Calculated properties

At the r2SCAN level, an unsupported Ø 1.29 nm nanowire with [110] axial orientation, made of niobium arsenide (NbAs) (I41md) (36 atoms/cell, cell formula Nb18As18, 300 K, I ∥ wire axis, site-projected within atomic spheres) (remark: partly reconstructed from the ideal cut; the k-mesh may miscount a channel) shows a relative contribution of under-coordinated atoms to the ballistic conductance of 68.0 %. At the optB88-vdW//rev-vdW-DF2 level, the loss of one ligand from Al(N(CH3)2)3* to form Al(N(CH3)2)2* and N(CH3)2* on aluminum/iridium-terminated IrAl(110) (remark: the same calculation in rev-vdW-DF2 missed its lab check) shows an activation barrier relative to the adsorbed reactant of 0.97 eV and an E_TS relative to the gas-phase reactant of -2.17 eV. At the ωB97M-V//PBE0-D3(BJ) level, the gas-phase reaction ZnH(OtBu) → Zn + tBuOH (remark: not checked against measurements) shows a one-step activation enthalpy at 298 K of 271.9 kJ mol⁻¹, a single-step barrier height in Gibbs free energy at 298 K and 1 bar of 267 kJ mol⁻¹, a single-step barrier height in Gibbs free energy at 500 K and 1 bar of 264 kJ mol⁻¹ and a single-step barrier height in Gibbs free energy at 700 K and 1 bar of 261 kJ mol⁻¹. According to ωB97M-V//ωB97X-D3(BJ), the dissociation of gas-phase HfHF2⁺ into HfF2⁺ and H (remark: not checked against measurements) has a 0 K dissociation energy of 3.01 eV.